r²SCAN+rVV10 with HSE06 band edges predicts that Br on Se's site in K2GeSe3 (space group P-1) (site 2i at 0.37 0.81 0.92, in the growth that favours it most) has a formation energy at the VBM for charge state +1 of -0.27 eV, a formation energy at the VBM for charge state 0 of 1.18 eV and a formation energy at the VBM for charge state -1 of 2.82 eV. r²SCAN+rVV10 with HSE06 band edges predicts that a missing mercury atom in MgHgCd₂Se₄ (space group #121) (Δμ at the growth limit of lowest defect ΔHf) has a formation energy at the VBM for charge state +4 of 2.17 eV, a formation energy at the VBM for charge state +3 of 1.78 eV, a formation energy at the VBM for charge state +2 of 1.51 eV, a formation energy at the VBM for charge state 0 of 2.44 eV, a formation energy at the VBM for charge state -1 of 2.70 eV and a formation energy at the VBM for charge state -2 of 3.67 eV.